Simulation summary

At the MACE-MPA-0 (machine-learned potential) level, HfZr2Pt4Bi4 (I-42m) shows a V/N of 25 Å³/atom.

At the PET-OMAD-S (machine-learned potential) level, BaCaBiBr (R-3m) (-4.5% uniaxial strain along [1-100]) shows a V/N of 38 Å³/atom.